Simulation summary

DFT (PBE) run on Mg7SeTe6 [R-3m], +2.4% biaxial (0001) strain at constant perpendicular cell length finished: computed band gap = 0.4 eV
DFT (PBE) run on ordered Hg0.5Zn0.5S [P3m1] finished: lattice constant a = 4.021 Å, lattice constant c = 6.690 Å, density = 5.850 g/cm³, mean distance to the nearest neighbour = 2.419 Å